With RPBE, we obtain for the Σ43 (335)[1-10] symmetric tilt grain boundary in bcc W (remark: not checked against measurements) a work of separation of 4.85 J/m².

With r²SCAN, we obtain for the Σ3 (110) twist grain boundary in bcc Fe (remark: not checked against measurements; r2SCAN probably overstates its magnetism) a work of separation of 4.74 J/m².